First-principles data

ScPt2Si (Cmcm), (010) surface, 4.9 Å film by vdW-DF-cx => density of states within about 0.2 eV of the Fermi level 0.510 states/eV per atom